First-principles data

- Se1 Te1 Zr1 (space group No. 12): r²SCAN+rVV10 lowest optical phonon at the zone centre (negative if imaginary) 64.87 cm⁻¹
- Hf2 N6 Ti3 Zr1 (space group No. 12), at 9 GPa: GGA-PBEsol lowest optical phonon at the zone centre (negative if imaginary) 113.7 cm⁻¹
- Hg1 Sn1 Sr1 (space group No. 186), -2% uniaxial strain along [0001]: PET-MAD-S 1.6 (machine-learned potential) lowest optical phonon at the zone centre (negative if imaginary) 56.42 cm⁻¹
- Cs3 H4 K1 O4 (space group No. 1): r²SCAN lowest optical phonon at the zone centre (negative if imaginary) 43.29 cm⁻¹, mean electronic relative permittivity 2.663, long-wavelength refractive index (mean over directions) 1.632
- Ge1 Pt1 Ru3 Si3 (space group No. 99): PET-MAD-S 1.6 (machine-learned potential) lowest optical phonon at the zone centre (negative if imaginary) 47.63 cm⁻¹
- MgPt2Zn2Ga2 (space group R-3m): GGA-PBEsol lowest optical phonon at the zone centre (negative if imaginary) 54.34 cm⁻¹, resistivity from phonons at 300 K (in the basal plane) 6.303 μΩ cm, resistivity from phonons at 300 K (along c) 33.09 μΩ cm, electron-phonon coupling constant λ 0.345, electrons' mean free path at 300 K 14.70 nm
- Ba2Mg3Ge (space group R-3m): HISS lowest optical phonon at the zone centre (negative if imaginary) 39.69 cm⁻¹
- LaPdCuZn (space group R3m): HISS lowest optical phonon at the zone centre (negative if imaginary) 82.48 cm⁻¹
- VPt (space group P4/mmm), +1% biaxial strain in the (001) plane: WC lowest optical phonon at the zone centre (negative if imaginary) 162.5 cm⁻¹
- Cu5 Ni1 Pt2 (space group No. 139), -2% biaxial strain in the (100) plane: EAM (force field) lowest optical phonon at the zone centre (negative if imaginary) 65.74 cm⁻¹
- Cs1 F6 Os1 (space group No. 148), -1.5% uniaxial strain along [1-100]: HSE lowest optical phonon at the zone centre (negative if imaginary) 28.58 cm⁻¹
- Cd1 Cu2 Sn1 Te4 (space group No. 121), +2.25% uniaxial strain along [100], other dimensions held: GGA-PBEsol lowest optical phonon at the zone centre (negative if imaginary) 43.81 cm⁻¹
- Au6 Co1 Fe2 Zr3 (space group No. 12), on the lattice of Zr3Ir6Fe2Co: PET-OMat-S (machine-learned potential) lowest optical phonon at the zone centre (negative if imaginary) 50.41 cm⁻¹
- calcite (CaCO3), at 16 GPa: GGA-PBEsol lowest optical phonon at the zone centre (negative if imaginary) -104.0 cm⁻¹
- Ga3 In1 P2 Sb2 (space group No. 38), on the lattice of InGa3P2As2: SevenNet-0 (machine-learned potential) lowest optical phonon at the zone centre (negative if imaginary) 29.37 cm⁻¹
- tellurobismuthite (Bi2Te3), -3.6% uniaxial strain along [1-100]: rVV10 lowest optical phonon at the zone centre (negative if imaginary) 37.64 cm⁻¹